DFT results

film of Pnma SnSe(100) on P4mm BaTiO3(210) | r2SCAN+rVV10 with HSE06 band edges | valence offset (film less substrate) 2.67 eV | conduction offset (film less substrate) 0.36 eV
film of Pnma Sr2Si(100) on R-3m BaSiF6(10-10) | r2SCAN+rVV10 with HSE06 band edges | valence offset (film less substrate) 8.12 eV | conduction offset (film less substrate) -1.41 eV
film of P21/c La2SiO5(010) on Pm-3m TlBr(110) | r2SCAN+rVV10 with HSE06 band edges | valence offset (film less substrate) -1.71 eV | conduction offset (film less substrate) 2.68 eV
P3121 BaZnO2(01-12) on I-42d ZnGeAs2(101) | r2SCAN+rVV10 with HSE06 band edges | valence offset (film less substrate) -3.11 eV | conduction offset (film less substrate) -0.15 eV
film of Amm2 KNbO3(100) on Pm-3m SrZrO3(100) | r2SCAN+rVV10 with HSE06 band edges | valence offset (film less substrate) -1.31 eV | conduction offset (film less substrate) -2.87 eV
film of Pnma LaYO3(100) on Pm-3m ScF3(110) | r2SCAN+rVV10 with HSE06 band edges | valence offset (film less substrate) 3.11 eV | conduction offset (film less substrate) 0.67 eV
film of I-43m Li3NbO4(100) on P4/nmm NaMgAs(001) | r2SCAN+rVV10 with HSE06 band edges | valence offset (film less substrate) -4.30 eV | conduction offset (film less substrate) -0.57 eV
film of P-4m2 Ga2AsP(112) [zincblende (110)] on I-42d CuInSe2(110), fit 2 | r2SCAN+rVV10 with HSE06 band edges (remark: not checked against measurements) | valence offset (film less substrate) 0.03 eV | conduction offset (film less substrate) 1.05 eV
film of F-43m GaP(110) on F-43m SiGe(110), fit 2 | r2SCAN+rVV10 with dielectric-dependent hybrid r2SCAN band edges (remark: this method missed its lab check) | valence offset (film less substrate) -0.85 eV | conduction offset (film less substrate) 0.43 eV
film of Cmc21 Si2N2O(110) on Fm-3m HfO2(110) | r2SCAN+rVV10 with HSE06 band edges | valence offset (film less substrate) 1.10 eV | conduction offset (film less substrate) 2.32 eV
film of P42/nmc ZrO2(101) on Pmn21 Ag3PS4(100) | r2SCAN+rVV10 with HSE06 band edges | valence offset (film less substrate) -2.38 eV | conduction offset (film less substrate) 1.01 eV
film of P63mc ZnS(10-10) [4H polytype] on P63/mmc Zr2N2S(10-10) | r2SCAN+rVV10 with HSE06 band edges | valence offset (film less substrate) -0.58 eV | conduction offset (film less substrate) 1.43 eV
film of I-42d AgGaTe2(110) on F-43m GaSb(110) | r2SCAN+rVV10 with dielectric-dependent hybrid r2SCAN band edges (remark: not checked against measurements) | valence offset (film less substrate) -0.55 eV | conduction offset (film less substrate) 0.03 eV
film of P63mc ZnO(10-10) on I-42m Zr3GeO8(001) | r2SCAN+rVV10 with HSE06 band edges | valence offset (film less substrate) 1.19 eV | conduction offset (film less substrate) -2.01 eV
film of F-43m TiPtGe(100) on Fm-3m PbS(100) | r2SCAN+rVV10 with HSE06 band edges | valence offset (film less substrate) 0.34 eV
film of P4mm PbTiO3(100) on R-3m YOF(0001) | r2SCAN+rVV10 with HSE06 band edges | valence offset (film less substrate) 1.42 eV | conduction offset (film less substrate) -2.38 eV
film of R-3m KLaO2(10-14) on I-42d AgGaTe2(110) | r2SCAN+rVV10 with HSE06 band edges | valence offset (film less substrate) -2.06 eV | conduction offset (film less substrate) 2.01 eV
film of I-42d ZnSnSb2(110) on I-42d AgAlTe2(110) | r2SCAN+rVV10 with HSE06 band edges (remark: not checked against measurements) | valence offset (film less substrate) 0.91 eV | conduction offset (film less substrate) -0.69 eV
film of Pbam Ca2SnO4(111) on I-42d CuInS2(101) | r2SCAN+rVV10 with HSE06 band edges | valence offset (film less substrate) -2.47 eV | conduction offset (film less substrate) 0.81 eV
film of P-4m2 CdZnTe2(100) [zincblende (110)] on Pnma LaFeO3(100) | r2SCAN+rVV10 with HSE06 band edges | valence offset (film less substrate) 1.87 eV | conduction offset (film less substrate) -0.26 eV
film of Fm-3m RbH(100) on P42/mnm GeO2(100) | r2SCAN+rVV10 with HSE06 band edges | valence offset (film less substrate) 3.65 eV | conduction offset (film less substrate) 3.80 eV
F-43m BP(110) on Pnma Sb2S3(100) | r2SCAN+rVV10 with HSE06 band edges | valence offset (film less substrate) -0.20 eV | conduction offset (film less substrate) -0.03 eV
film of R-3m MgCN2(01-12) on I41/a CaWO4(001) | r2SCAN+rVV10 with HSE06 band edges | valence offset (film less substrate) 2.54 eV | conduction offset (film less substrate) 1.99 eV
film of I4/mcm AgAuF4(112) on R-3m KErTe2(0001) | r2SCAN+rVV10 with HSE06 band edges (remark: 4f levels left out) | valence offset (film less substrate) -2.09 eV | conduction offset (film less substrate) -1.44 eV